Rb3NpSe4 in P2/c by r2SCAN+rVV10 → calculated minimum direct energy gap 0.76 eV, calculated band-gap energy (incl. SOC) 0.62 eV
C22H27CoO6Ti in P1 by HSE06 hybrid DFT → calculated minimum direct energy gap 3.21 eV, calculated band-gap energy (incl. SOC) 3.21 eV